{"compound": "CuAuIn", "space_group": "Imma, no. 74", "method": "DFT-r2SCAN", "mass per unit volume [g/cc]": 10.84, "mean NN distance [Å]": 2.671, "length of lattice vector a [Å]": 5.569, "cell length b [Å]": 6.820, "c-axis length [Å]": 6.054, "average of the 10 shortest interatomic distances from the Cu site [Å]": 2.694}
{"compound": "AgH4C2N3Te2", "space_group": "P21/c, no. 14", "method": "rVV10", "mass per unit volume [g/cc]": 3.759, "mean NN distance [Å]": 1.401, "length of lattice vector a [Å]": 4.731, "cell length b [Å]": 17.68, "c-axis length [Å]": 9.920, "conventional unit cell angle β [°]": 112.8}
{"compound": "LaZnSi2", "space_group": "P21/m", "method": "DFT-PBEsol", "mass per unit volume [g/cc]": 5.586, "mean NN distance [Å]": 2.598, "length of lattice vector a [Å]": 4.343, "cell length b [Å]": 4.256, "c-axis length [Å]": 8.654, "conventional unit cell angle β [°]": 104.5}
{"compound": "NaH3NBr", "space_group": "P21, no. 4", "method": "DFT-PBEsol", "mass per unit volume [g/cc]": 2.041, "mean NN distance [Å]": 1.517, "length of lattice vector a [Å]": 4.408, "cell length b [Å]": 6.319, "c-axis length [Å]": 7.317, "conventional unit cell angle β [°]": 106.8}
{"compound": "Mg2Zn4Se5S", "space_group": "P1", "method": "DFT-HSE06", "mass per unit volume [g/cc]": 4.317, "mean NN distance [Å]": 2.442, "length of lattice vector a [Å]": 7.020, "cell length b [Å]": 7.020, "c-axis length [Å]": 7.040, "average of the 4 shortest interatomic distances from the Zn site [Å]": 2.463}
{"compound": "Cd4GeSiO8", "space_group": "P2/m, no. 10", "method": "DFT-HSE06", "mass per unit volume [g/cc]": 7.184, "mean NN distance [Å]": 1.974, "length of lattice vector a [Å]": 5.468, "cell length b [Å]": 2.974, "c-axis length [Å]": 9.643, "conventional unit cell angle β [°]": 90.56}
{"compound": "Ru5Ir2Ni", "space_group": "R-3m", "method": "DFT-r2SCAN", "mass per unit volume [g/cc]": 14.23, "mean NN distance [Å]": 2.469, "length of lattice vector a [Å]": 4.251, "c-axis length [Å]": 21.22, "average of the 3 shortest interatomic distances from the Ir site [Å]": 2.464}
{"compound": "IrPt", "space_group": "Pm-3m, no. 221", "method": "DFT-PBEsol", "mass per unit volume [g/cc]": 21.64, "mean NN distance [Å]": 2.682, "length of lattice vector a [Å]": 3.097, "minimum distance from Pt to any other atom [Å]": 2.682}
{"compound": "Zr2SnSSe5", "space_group": "P3m1, no. 156", "method": "r²SCAN+D3(BJ)", "mass per unit volume [g/cc]": 5.307, "mean NN distance [Å]": 2.667, "length of lattice vector a [Å]": 3.778, "average of the 6 shortest interatomic distances from the Zr site [Å]": 2.663}
{"compound": "potassium hexafluorobromate(V)", "space_group": "R-3m, no. 166", "method": "DFT-PBEsol", "mass per unit volume [g/cc]": 3.120, "mean NN distance [Å]": 2.020, "length of lattice vector a [Å]": 7.664, "c-axis length [Å]": 7.314, "mean radius of the first coordination shell around the fluorine site [Å]": 1.893}
{"compound": "BaTi2TlO6", "space_group": "Cm, no. 8", "method": "DFT-r2SCAN", "mass per unit volume [g/cc]": 5.610, "mean NN distance [Å]": 1.971, "length of lattice vector a [Å]": 9.532, "cell length b [Å]": 5.756, "conventional unit cell angle β [°]": 116.5}
{"compound": "LuCuO3", "space_group": "Pbcm, no. 57", "method": "DFT-r2SCAN", "mass per unit volume [g/cc]": 8.170, "mean NN distance [Å]": 1.907, "length of lattice vector a [Å]": 3.674, "cell length b [Å]": 12.10, "c-axis length [Å]": 5.243, "average of the 8 shortest interatomic distances from the Lu site [Å]": 2.335}
{"compound": "Ta3FePd", "space_group": "Cmme", "method": "DFT-r2SCAN", "mass per unit volume [g/cc]": 14.48, "mean NN distance [Å]": 2.662, "length of lattice vector a [Å]": 4.573, "cell length b [Å]": 15.45, "c-axis length [Å]": 9.155, "average of the 9 shortest interatomic distances from the Pd site [Å]": 2.752}
{"compound": "Pb5Sn2Te7", "space_group": "Immm, no. 71", "method": "DFT-r2SCAN", "mass per unit volume [g/cc]": 7.518, "mean NN distance [Å]": 3.225, "length of lattice vector a [Å]": 4.589, "cell length b [Å]": 6.490, "c-axis length [Å]": 32.14, "average of the 6 shortest interatomic distances from the Te site [Å]": 3.246}
{"compound": "CuP2WSe6", "space_group": "C2", "method": "r²SCAN+rVV10", "remark": "doubtful: a missing or small moment may come from starting with too little spin, or none", "mass per unit volume [g/cc]": 5.875, "mean NN distance [Å]": 2.303, "length of lattice vector a [Å]": 6.294, "cell length b [Å]": 11.10, "c-axis length [Å]": 6.652, "conventional unit cell angle β [°]": 107.8}
{"compound": "Ir4PdNi", "space_group": "Amm2, no. 38", "method": "DFT-r2SCAN", "mass per unit volume [g/cc]": 18.61, "mean NN distance [Å]": 2.653, "length of lattice vector a [Å]": 4.402, "cell length b [Å]": 2.717, "c-axis length [Å]": 13.94, "average of the 12 shortest interatomic distances from the Ir site [Å]": 2.702}